Simulation summary

HSE06 hybrid DFT gives the (100) surface of Cl4Cs2O2Os [#139] (10.8 Å film) a computed smallest direct gap of 3.038 eV. GGA-PBEsol predicts that WB2 (tungsten diboride) [#166] has a density of states within about 0.2 eV of the Fermi level of 0.130 states/eV per atom. r2SCAN meta-GGA predicts that the (10-10) surface of B6HfV2 [#191] (18.2 Å film) has a surface energy of 3.4 J/m2. N12 gives the (100) surface of HfSnZr [#129] (6.1 Å film) a surface energy of 2.0 J/m2.